Computed values

formula & system & theory & remark & result \\
\hline
CF2 on a c(2×2)-Cl/Cu(100) surface with half a monolayer of Cl in the fourfold hollows & molecular adsorbate, areal density 0.99 nm⁻² & r2SCAN+rVV10 & not checked against measurements; a bond of the surface opens & adsorption energy, defined as E(adsorbate/surface) − E(surface) − E(free adsorbate) -0.28 eV \\
N2 adsorbed on Al-terminated Ni2Al3(10-11) & - & r2SCAN+rVV10//rev-vdW-DF2 & the same calculation in rev-vdW-DF2 missed its lab check & energy of adsorption (negative = exothermic) -1.36 eV; formation energy referenced to gas-phase NH3 and H2 0.63 eV \\
CH3(ads) on (Al,Rh)-terminated RhAl(110) with Al(CH3)(ads) already present at 5.9 nm⁻² & periodic surface cell of 1.01 square nanometres & r2SCAN+rVV10//rev-vdW-DF2 & the same calculation in rev-vdW-DF2 missed its lab check on clean surfaces; the layer rearranges into a higher form than its reference, and a lower one may exist & energy of adsorption (negative = exothermic) -1.11 eV; E_ads − E_ads(clean surface), positive if weaker 0.80 eV \\
Co(CO)3(NO)(ads) on (Al,Co)-terminated CoAl(110) with C2H5(ads) already present at 3.3 nm⁻² & periodic surface cell of 0.91 square nanometres & r2SCAN+rVV10//rev-vdW-DF2 & the same calculation in rev-vdW-DF2 missed its lab check on clean surfaces; the energy of spin polarization is rev-vdW-DF2's; the slab's lower magnetic state isn't used & energy of adsorption (negative = exothermic) -3.70 eV \\